{"compound": "beta-Ga2O3", "system": "Ca–vacancy complex (Ca(Ga)–v(O)), charge +2, spin 1/2, on the Ga site with 4 O at a mean 1.84 Å and the O site with 3 Ga at a mean 1.91 Å, about C1 symmetry, nucleus: Ga with 4 O at 1.82 to 1.85 Å, 3.33 Å from the atom with the most spin", "method": "HSE06", "nuclear quadrupole coupling constant (NQCC) of gallium-69 [MHz]": 17.2, "electric field gradient asymmetry parameter": 0.55, "integrated spin magnetization in the atom's Voronoi volume [electrons]": -0.002, "s contribution to the site's PAW-sphere spin magnetisation [electrons]": -0.001, "spin-up minus spin-down p occupation in the atom's PAW sphere [electrons]": -0.001}
{"compound": "hexagonal GaN", "system": "As–Mn complex (As(N)–Mn(Ga)), charge 0, spin 2, about C3v symmetry, nucleus: Ga with 4 N at 1.92 to 1.96 Å, 3.26 Å from the atom with the most spin, mean of 6 alike", "method": "DD-PBE0 on HSE06 geometries", "nuclear quadrupole coupling constant (NQCC) of gallium-69 [MHz]": -8.48, "integrated spin magnetization in the atom's Voronoi volume [electrons]": 0.010}